Simulation summary

BaSrZn2O2S2 (Amm2), -1.5% biaxial strain in the (001) plane / PET-OMat-S+D3(BJ) (machine-learned potential) / energy relative to the unstrained cell: 3.509 meV/atom / mean in-plane stress, positive in tension: -2.080 GPa
tetragonal BaTiO3 (P4mm), -0.75% biaxial strain in the (100) plane / DFT (PBE) / energy relative to the unstrained cell: 1.020 meV/atom / mean in-plane stress, positive in tension: -1.648 GPa
WMo3Se2Te6 (P3m1), +3% uniaxial strain along [1-100] / rev-vdW-DF2 / energy relative to the unstrained cell: 8.116 meV/atom / uniaxial stress, positive in tension: 3.589 GPa
Co4NiSi10 (R-3m), biaxially strained by +3% in the (0001) plane, cell otherwise fixed / SevenNet-0 (machine-learned potential) / energy relative to the unstrained cell: 22.42 meV/atom / mean in-plane stress, positive in tension: 8.856 GPa
rutile cobalt difluoride, (001) in-plane biaxial strain of -2.4% / PET-OMat-S (machine-learned potential) / energy relative to the unstrained cell: 6.111 meV/atom / mean in-plane stress, positive in tension: -3.461 GPa
MoSTe, 2D sheet, biaxial in-plane strain ε = +1.5% / PET-MAD-S 1.6 (machine-learned potential) / energy relative to the unstrained cell: 5.562 meV/atom / mean in-plane stress, positive in tension: 1.786 N/m
alpha-BiBO (C2), (100) in-plane biaxial strain of +1.5% / DFT (PBE) / energy relative to the unstrained cell: 0.959 meV/atom / mean in-plane stress, positive in tension: 0.815 GPa
Ga4As3Sb (R3m), (0001) in-plane biaxial strain of -1.6% / DFT (PBEsol) / energy relative to the unstrained cell: 5.998 meV/atom / mean in-plane stress, positive in tension: -2.433 GPa
In4Se3 (Pnnm), +3.6% biaxial strain in the (001) plane, other dimensions held / DFT (PBEsol) / energy relative to the unstrained cell: 13.40 meV/atom / mean in-plane stress, positive in tension: 1.948 GPa
TiWTe8 (P422), (001) in-plane biaxial strain of +2.4% / MACE-MPA-0 (machine-learned potential) / energy relative to the unstrained cell: 9.105 meV/atom / mean in-plane stress, positive in tension: 1.910 GPa
Ca3PCl3 (Pm-3m), +3.6% shear strain between [110] and [001] / DFT (PBE) / energy relative to the unstrained cell: 2.383 meV/atom / shear stress: 0.793 GPa
Ge3Si2 (R3m), +3% biaxial strain in the (100) plane, other dimensions held / Tersoff (force field) / energy relative to the unstrained cell: 24.09 meV/atom / mean in-plane stress, positive in tension: 5.569 GPa
ZrSnS2Se2 (P3m1), uniaxial [1-100] strain of -1% / DFT-LDA / energy relative to the unstrained cell: 0.881 meV/atom / uniaxial stress, positive in tension: -1.245 GPa
CuIn4 (I4/mmm), +3% strain along the [100] axis, no transverse cell relaxation / PET-OMAD-S (machine-learned potential) / energy relative to the unstrained cell: 3.571 meV/atom / uniaxial stress, positive in tension: 1.647 GPa
YIn2Cu3O6 (C2/m), uniaxial [001] strain of -1.2% / PET-OMAD-S (machine-learned potential) / energy relative to the unstrained cell: 0.608 meV/atom / uniaxial stress, positive in tension: -1.189 GPa
GeBi2Te4, 2D sheet, -1% uniaxial strain along the shortest lattice vector / PET-MAD-S 1.6 (machine-learned potential) / energy relative to the unstrained cell: 0.496 meV/atom / uniaxial stress, positive in tension: -0.681 N/m